Crystal & Symmetry & Case & Method & Remark & Result & lab value \\
\hline
NbAs2 & Pa-3, cubic & - & PET-MAD-S 1.6 (machine-learned potential) & doubtful: the cell is unstable against strain in DFT & Voigt–Reuss–Hill shear modulus 6.16 GPa; E_Hill 18.15 GPa & - \\
hexagonal BaVSe3 & P63/mmc & +2% biaxial strain in the (0001) plane, other dimensions held & GGA-PBEsol & doubtful: the k-mesh, or the interpolation on it, may be too coarse & net magnetic moment μ 0.16 μB/atom & - \\
antifluorite Mg2Sn & Fm-3m, cubic & - & DFT-LDA & - & ν_VRH 0.230; longitudinal wave speed c_L in a polycrystal 4.836 km s⁻¹; shear sound speed (polycrystalline) 2.864 km s⁻¹; Debye temperature derived from elastic moduli 324.5 K & Debye temperature = 240 K (300 K) \\
ordered Ge0.375Si0.625 & Cmm2, orthorhombic & -0.8% [010] uniaxial strain & PBE0@PBE & - & calculated band gap 1.45 eV & - \\